Calculated properties

orthorhombic TaVNi (111) in Amm2, orthorhombic, spin polarization neglected by r2SCAN => surface energy γ 3.0 J/m^2
tetragonal Ca₃BN₃ (110) in P4/mmm, tetragonal by r2SCAN => VBM depth below vacuum 2.8 eV
lithium niobate-type zinc metagermanate by r2SCAN => mean atomic volume 9 Å³ per atom
tetragonal SrPbBr₂F₂ (103) in P4mm, tetragonal by r2SCAN => surface energy γ 0.3 J/m^2
Ba3ZrRu2O9 in P63/mmc, (10-11) surface by RPBE => DFT (RPBE) adsorption energy for H* -0.84 eV, ΔE_CH₃* (RPBE) -0.40 eV, ΔE_H* − ΔE_CH₃* from RPBE -0.43 eV
rhombohedral Ca₃MoO₆ in R3̄, rhombohedral by the study of doping limits (r2SCAN, against HSE06's band edges) => n-type Fermi-level limit below E_C -0.48 eV, p-type pinning energy relative to the VBM 1.51 eV
hexagonal Hf₂Te (0001) in P6₃/mmc, hexagonal by r2SCAN => surface energy γ 1.1 J/m^2
triclinic Zn₃Ni₃₆RhO₄₀ in P1̄, triclinic by HSE06 => computed band gap 2.4 eV
monoclinic Fe₉Al₁₅O₃₂ in C2/m, monoclinic by r2SCAN => mean atomic volume 10 Å³ per atom
monoclinic BiScS₂ in C2/c, monoclinic by r2SCAN+rVV10 => elongation of the crystal's equilibrium form 1.04, particle flatness (Wulff model) 1.017, area fraction of the dominant facet family in the Wulff shape 28 %, weighted surface energy of the Wulff shape 0.58 J/m^2, formation energy of a 5-nanometer particle -1.320 eV atom⁻¹, ECS sphericity 0.90
triclinic Bi₁₄WO₂₄ in P1, triclinic, Sr(Bi) by the study of a defect (r2SCAN, against HSE06's band edges) => E_f(defect) at E_F = (E_V + E_C)/2 for the most favorable chemical potentials 0.22 eV
hexagonal potassium diselenide (K₂Se₂) in P6̄2m, hexagonal by HSE06 => computed smallest direct gap 2.23 eV, computed band gap including spin-orbit coupling 1.53 eV